[r2SCAN+D3(BJ)] Ga6Al2P3As5 [Pm], neutral P vacancy (site 2 of 3), 32-atom cell, from the pure elements: E_f = 3.90 eV
[r2SCAN+rVV10] Co2NiRu [P4/mmm, #123]: DOS near EF (about ±0.4 eV) = 0.874 states/eV per atom, spin polarization near EF = -28.79 %, largest local spin magnetic moment μ_spin = 2.014 μ_B
[WC] CuF6PdTl2 [I4/mmm, #139], neutral F self-interstitial (F_i), 30 atoms/cell (remark: doubtful: the average over energy may be far from the value at the Fermi level itself, and can even change the other way): DOS near EF (about ±0.4 eV) = 0.350 states/eV per atom
[r2SCAN meta-GGA] BaRhBiO6 [P312], neutral Ba interstitial, 27-atom cell, from the pure elements: E_f = -4.53 eV
[r2SCAN meta-GGA] FeSi2 [P4/mmm], Pt substituting for Si, 1 in 16: DOS near EF (about ±0.4 eV) = 0.297 states/eV per atom
[r2SCAN meta-GGA] CuNi2Ta [Pmmn, #59]: DOS near EF (about ±0.4 eV) = 0.530 states/eV per atom
[r2SCAN meta-GGA] V8N [P42/mnm], (100) surface, 8.6 Å film: γ_surf = 2.92 J/m2
[r2SCAN+D3(BJ)-ATM] Na2ZrCl6 (sodium zirconium chloride) [R-3, #148]: average volume per atom = 25.8 Å³/atom
[SevenNet-l3i5 (machine-learned potential)] AlY2Zn [P4/mmm, #123]: lowest zone-center optical phonon frequency (negative if imaginary) = 97.77 cm^-1
[MACE-MPA-0 (machine-learned potential)] O2S2SnSr2(010) surface [C2/m, #12], slab thickness = 3.8 Å: γ_surf = 0.49 J/m2
[HSE06 hybrid DFT] AgCa2IO6 [R3, #146], neutral I self-interstitial (I_i), 30 atoms/cell: calculated widest DOS gap near the Fermi level EF = 0.915 eV, calculated occupied-unoccupied gap = 0.000 eV
[MACE-MPA-0 (machine-learned potential)] Cu3O6Sr2Y(101) surface [P4/mmm, #123], slab thickness = 3.6 Å: γ_surf = 0.65 J/m2
[HSE06 hybrid DFT] HHfN(110) surface [F-43m, #216], slab thickness = 8.7 Å: γ_surf = 1.56 J/m2
[DFT (PBEsol)] CoFe4GeMn6 [Amm2, #38]: net spin moment = 1.54 Bohr magnetons per atom
[SevenNet-0 (machine-learned potential)] Ti4NbAl11 [P4mm], Zr substituting for Nb, 1 in 4: substitution energy E_sub = 0.08 eV
[HSE06 hybrid DFT] AuSb(11-20) surface [R-3m, #166], slab thickness = 6.1 Å: calculated VBM–CBM gap = 0.00 eV